crystal	case	functional	remark	result
amorphous SiO2 with 4.1 OH per nm²	reaction O-H* + HfI4 → O-HfI3* + HI at a full inhibitor layer of bis(dimethylamino)dimethylsilane (bound by SiMe2(NMe2)2 + H* → SiC4H12N* + C2H7N; 2.1 per nm²), 1.45 nm² cell	HSE06-D3(BJ)//r2SCAN+rVV10	not checked against measurements; one patch of a glass that a learned potential made; the slab has a lower form	transition-state energy (relative to the separated reactants) -0.30 eV; activation barrier (from the adsorbed state) 0.64 eV; shift of the transition-state energy by the inhibitor (inhibited less uninhibited surface, each at its best site) 0.63 eV; reaction energy (from the separated reactants to the adsorbed products) -0.41 eV; reaction energy (from the separated reactants to the separated products) -0.62 eV
amorphous Si$_3$N$_4$, surface groups: 4.3 NH$_2$/nm² + 4.3 NH/nm²	reaction Ru(tmm)(CO)3 → Ru(tmm)(CO)2* + CO (Ru(tmm)(CO)3 = tricarbonyl(trimethylenemethane)ruthenium) at a full inhibitor layer of methanesulfonic acid (bound by MeSO3H + NH2* → CH3SO3* + NH3; 3.4 per nm²), in-plane cell area 1.16 nm²	HSE06-D3(BJ)//r2SCAN+rVV10	not checked against measurements; from a constrained structure, not a true saddle; its edge-sharing tetrahedra may be unusually reactive; one patch of a glass that a learned potential made; the slab has a lower form	transition-state energy (relative to the separated reactants) 3.23 eV; activation barrier (from the adsorbed state) 3.91 eV; shift of the transition-state energy by the inhibitor (inhibited less uninhibited surface, each at its best site) 2.39 eV
bare Ru(0001) slab	reaction Ru(C6H6)(chd) → Ru(chd)* + C6H6* (Ru(C6H6)(chd) = (benzene)(1,3-cyclohexadiene)ruthenium) at a full inhibitor layer of butanethiol (bound by BuSH → C4H9S* + ½ H2; 5.7 per nm²), less one molecule per cell,, in-plane cell area 1.57 nm²	optB88-vdW//r2SCAN+rVV10	not checked against measurements; a structure isn't fully relaxed; from a constrained structure, not a true saddle; the true top may be higher	transition-state energy (relative to the separated reactants) 1.18 eV; activation barrier (from the adsorbed state) 2.02 eV; shift of the transition-state energy by the inhibitor (inhibited less uninhibited surface, each at its best site) 3.56 eV
amorphous Al2O3 with 7.2 OH per nm²	reaction [C6H5N]H* + AlMe3 → [C6H5N]AlMe2* + CH4 (AlMe3 = trimethylaluminium) at a full inhibitor layer of aniline (bound by aniline + OH* → C6H6N* + H2O; 4.5 per nm²), 1.11 nm² cell	optB88-vdW//r2SCAN+rVV10	not checked against measurements; one patch of a glass that a learned potential made; the slab has a lower form	transition-state energy (relative to the separated reactants) 1.61 eV; activation barrier (from the adsorbed state) 2.15 eV; reaction energy (from the separated reactants to the adsorbed products) 0.45 eV; reaction energy (from the separated reactants to the separated products) -0.01 eV
bare W(110)	reaction Hf(NMe2)4 → Hf(NMe2)3* + NMe2* (Hf(NMe2)4 = tetrakis(dimethylamido)hafnium) at a full inhibitor layer of thiophene (bound by thiophene → C4H4S*; 2.7 per nm²), 1.48 nm² cell	optB88-vdW//r2SCAN+rVV10	not checked against measurements	transition-state energy (relative to the separated reactants) 0.49 eV; activation barrier (from the adsorbed state) 1.63 eV; shift of the transition-state energy by the inhibitor (inhibited less uninhibited surface, each at its best site) 3.45 eV